Crystal & Case & Functional & Result \\
\hline
intermediate of the gas-phase ligand exchange PtH(MeCp)(CH3)2 + AlH3 → PtH2(MeCp)(CH3) + AlH2(CH3) & singlet, with both the old and the new bonds & ωB97X-D3(BJ) & r(Pt–C) of the scissile bond 2.19 Å; Mayer bond order for the platinum–carbon bond that undergoes cleavage in the reaction 0.55; r(Al–H) of the scissile bond 1.75 Å; Mayer bond order for the aluminum–hydrogen bond that undergoes cleavage in the reaction 0.45; r_Pt–H (bond formed during the reaction) 1.72 Å; platinum-hydrogen bond order from Mayer analysis for the bond that the reaction forms 0.42 \\
intermediate of the gas-phase ligand exchange PtH2(CH3)Cp + AlH3 → PtH3Cp + AlH2(CH3) & singlet, with both the old and the new bonds & ωB97X-D3(BJ) & r(Pt–C) of the scissile bond 2.32 Å; Mayer bond order for the platinum–carbon bond that undergoes cleavage in the reaction 0.34; r(Al–H) of the scissile bond 1.88 Å; Mayer bond order for the aluminum–hydrogen bond that undergoes cleavage in the reaction 0.28; r_Pt–H (bond formed during the reaction) 1.63 Å; platinum-hydrogen bond order from Mayer analysis for the bond that the reaction forms 0.58 \\
the gas-phase protolysis Pt(CH3)(cod)F + HF → Pt(cod)F2 + CH4 & cod: 1,5-cyclooctadiene & ωB97X-D3(BJ) & R_Pt–C (reacting bond in reactant 1) 2.03 Å; Pt-C Mayer BO (reacting bond, reactant 1) 0.94; Hirshfeld charge of Pt in the first reactant 0.44 e; H–F interatomic distance for the bond undergoing reaction in the second reactant 0.93 Å; Mayer bond order of the reacting H-F bond in the second reactant 0.97 \\
intermediate of the gas-phase protolysis Pt(MeCp)(CH3)2I + HI → Pt(MeCp)(CH3)I2 + CH4 & singlet, whose only reacting bonds are the old Pt-C and the new H-C & ωB97X-D3(BJ) & r(Pt–C) of the scissile bond 2.51 Å; Mayer bond order for the platinum–carbon bond that undergoes cleavage in the reaction 0.36; r(H–I) of the scissile bond 2.83 Å; Mayer bond order for the hydrogen–iodine bond that undergoes cleavage in the reaction 0.11; r_Pt–I (bond formed during the reaction) 3.97 Å; platinum-iodine bond order from Mayer analysis for the bond that the reaction forms 0.13 \\